Crystal  Space group  Case  Method  M_tot(with vacancy) − M_tot(pristine) [μ_B]
MgGa₂SiN₄  Pmn2₁, #31  neutral N-site vacancy  r²SCAN  1